First-principles data

At the r2SCAN level, a Ga atom (bonded to 4 O; 2.72 Å from the defect) at interstitial H (charge -1; as a hydroxyl; nearest metals Ga at 2.5 Å, Zn at 2.5 Å, Ga at 2.6 Å, Ga at 2.7 Å and Ga at 2.9 Å) in non-crystalline Ga-Zn oxide of metal composition Ga:Zn = 5:1 (remark: such values missed their lab check; a learned potential made the glass; metals trap two of the electrons) shows a ⁷¹Ga quadrupole coupling C_Q (eQV_zz/h) of -17.0 MHz and a ηQ of 0.84.
At the LAK on r2SCAN geometries level, a Ga atom (bonded to 5 O at 1.86 to 2.12 Å) in amorphous In-Ga-Zn oxide (In:Ga:Zn = 2:3:1) (defect-free, quenched sample 8) (remark: such values missed their lab check; a learned potential made the glass) shows a ⁷¹Ga quadrupole coupling C_Q (eQV_zz/h) of 22.4 MHz.
According to HSE06 on r2SCAN geometries, a Ga atom (neighbours O at 1.80, 1.84, 1.84 and 1.85 Å; nearest metal Ga at 2.90 Å; 2.68 Å from the defect) at an O vacancy (charge +2; the missing O was bonded to 3 Ga; nearest metals Ga at 2.1 Å, Ga at 2.3 Å, Ga at 2.7 Å, Ga at 2.7 Å and Ga at 3.8 Å) in non-crystalline In-Ga oxide of metal composition In:Ga = 1:5 (remark: such values missed their lab check; a learned potential made the glass) has a ⁷¹Ga quadrupole coupling C_Q (eQV_zz/h) of 21.7 MHz and a ηQ of 0.69.
At the r2SCAN level, a Ga atom (bonded to 5 O; 2.43 Å from the defect) at an O vacancy holding one H (charge +1; as H on metal; the missing O was bonded to 3 Ga; nearest metals Ga at 1.8 Å, Ga at 2.1 Å, Ga at 2.4 Å, Ga at 3.2 Å and Ga at 3.5 Å) in Ga2O3 (amorphous) (remark: such values missed their lab check; a learned potential made the glass) shows a ⁷¹Ga quadrupole coupling C_Q (eQV_zz/h) of 18.3 MHz and a ηQ of 0.57.
According to r2SCAN with semicore states, a Ga atom (bonded to 5 O at 1.85 to 2.04 Å) in non-crystalline In-Ga oxide of metal composition In:Ga = 1:2 (defect-free quenched configuration #8) (remark: such values missed their lab check; a learned potential made the glass) has a ⁷¹Ga quadrupole coupling C_Q (eQV_zz/h) of -13.8 MHz.
At the r2SCAN level, a Ga atom (with a share of the trapped electrons; neighbours O at 1.92, 1.93, 2.11 and 2.11 Å; nearest metal Ga at 2.48 Å; 2.54 Å from the defect) at an O vacancy holding one H (charge -1; as H on metal; the missing O was bonded to 1 In and 3 Ga; nearest metals Ga at 1.8 Å, Ga at 2.0 Å, In at 2.5 Å, Ga at 2.5 Å and Ga at 3.1 Å) in In-Ga-Zn oxide (amorphous, 1:4:1 metal atomic ratio) (remark: such values missed their lab check; a learned potential made the glass; metals trap two of the electrons, and in HSE06 such forms are almost never as stable as charge +1) shows a ⁷¹Ga quadrupole coupling C_Q (eQV_zz/h) of -28.2 MHz and a ηQ of 0.19.
According to LAK on r2SCAN geometries, a Ga atom (bonded to 4 O at 1.82 to 1.90 Å) (the higher in coupling of 2 such) in In-Ga-Zn oxide (amorphous, 1:2:1 metal atomic ratio) (defect-free quenched configuration #6) (remark: such values missed their lab check; a learned potential made the glass) has a ⁷¹Ga quadrupole coupling C_Q (eQV_zz/h) of 16.3 MHz.
According to HSE06 on r2SCAN geometries, a Ga atom (bonded to 4 O; 2.92 Å from the defect) at interstitial H (charge -1; as H on metal; nearest metals Zn at 1.6 Å, Zn at 1.7 Å, Zn at 2.3 Å, Zn at 2.5 Å and Ga at 2.9 Å) in non-crystalline Ga-Zn oxide of metal composition Ga:Zn = 1:2 (remark: such values missed their lab check; a learned potential made the glass; usually not the lowest form at this charge) has a ⁷¹Ga quadrupole coupling C_Q (eQV_zz/h) of 16.2 MHz.
At the r2SCAN level, a Ga atom (bonded to 4 O; 3.98 Å from the defect) at an O vacancy with one H 3.7 Å away (charge -1; as H on metal; the missing O was bonded to 2 In and 1 Ga; the metals nearest to the vacant site are In at 2.0 Å, In at 2.0 Å, In at 3.4 Å, In at 3.4 Å and In at 3.5 Å) in non-crystalline In-Ga oxide of metal composition In:Ga = 3:1 (remark: such values missed their lab check; a learned potential made the glass; metals trap two of the electrons, and in HSE06 such forms are almost never as stable as charge +1) shows a ⁷¹Ga quadrupole coupling C_Q (eQV_zz/h) of 14.9 MHz and a ηQ of 0.80.
At the LAK on r2SCAN geometries level, a Ga atom (bonded to 4 O at 1.82 to 1.90 Å) in amorphous In-Ga-Zn oxide (In:Ga:Zn = 1:3:2) (defect-free, quenched sample 8) (remark: such values missed their lab check; a learned potential made the glass) shows a ⁷¹Ga quadrupole coupling C_Q (eQV_zz/h) of -17.6 MHz.
According to r2SCAN with semicore states, a Ga atom (bonded to 4 O at 1.87 to 1.94 Å) in amorphous Ga-Zn oxide (Ga:Zn = 2:1) (defect-free, quenched sample 6) (remark: such values missed their lab check; a learned potential made the glass) has a ⁷¹Ga quadrupole coupling C_Q (eQV_zz/h) of 33.0 MHz.
According to r2SCAN, a Ga atom (bonded to 5 O; 3.75 Å from the defect) at interstitial H (charge +1; as a hydroxyl; nearest metals In at 2.5 Å, Ga at 2.5 Å, Ga at 2.7 Å, Ga at 3.1 Å and Ga at 3.1 Å) in amorphous In-Ga oxide (In:Ga = 1:1) (remark: such values missed their lab check; a learned potential made the glass; includes a lasting rearrangement of the glass) has a ⁷¹Ga quadrupole coupling C_Q (eQV_zz/h) of 21.2 MHz and a ηQ of 0.64.
At the r2SCAN with semicore states level, a Ga atom (bonded to 5 O at 1.85 to 2.02 Å) in non-crystalline Ga-Zn oxide of metal composition Ga:Zn = 1:1 (defect-free quenched configuration #6) (remark: such values missed their lab check; a learned potential made the glass) shows a ⁷¹Ga quadrupole coupling C_Q (eQV_zz/h) of -2.6 MHz.
According to r2SCAN, a Ga atom (with a share of the trapped electrons; neighbours O at 1.85, 2.00 and 2.00 Å; nearest metal In at 2.67 Å; 3.93 Å from the defect) at interstitial H (charge -1; as a hydroxyl; nearest metals Zn at 2.5 Å, Zn at 2.6 Å, Zn at 2.6 Å, Zn at 2.6 Å and In at 2.7 Å) in In-Ga-Zn oxide (amorphous, 1:1:2 metal atomic ratio) (remark: such values missed their lab check; a learned potential made the glass; it may ionize in a larger cell; metals trap two of the electrons, and in HSE06 such forms are almost never as stable as charge +1; includes a lasting rearrangement of the glass) has a ⁷¹Ga quadrupole coupling C_Q (eQV_zz/h) of -30.7 MHz and a ηQ of 0.81.
At the r2SCAN level, a Ga atom (neighbours O at 1.83, 1.90 and 1.92 Å; H at 1.59 Å; nearest metal In at 3.18 Å; 1.59 Å from the defect) at an O vacancy holding two H (charge +2; as one H on metal and a hydroxyl; the missing O was bonded to 1 In and 2 Ga; nearest metals Ga at 2.0 Å, Ga at 2.1 Å, In at 2.4 Å, In at 3.0 Å and Ga at 3.7 Å) in non-crystalline In-Ga oxide of metal composition In:Ga = 2:1 (remark: such values missed their lab check; a learned potential made the glass; the sign means little, as η is near 1) shows a ⁷¹Ga quadrupole coupling C_Q (eQV_zz/h) of -20.5 MHz and a ηQ of 0.97.
According to HSE06 on r2SCAN geometries, a Ga atom (bonded to 4 O; to 5 O without the defect; 3.34 Å from the defect) at an O vacancy (charge 0; the missing O was bonded to 1 In, 1 Ga and 1 Zn; nearest metals Zn at 2.1 Å, In at 2.3 Å, Ga at 2.5 Å, Ga at 2.6 Å and Zn at 3.2 Å) in In-Ga-Zn oxide (amorphous, 3:2:1 metal atomic ratio) (remark: such values missed their lab check; a learned potential made the glass) has a ⁷¹Ga quadrupole coupling C_Q (eQV_zz/h) of -32.1 MHz.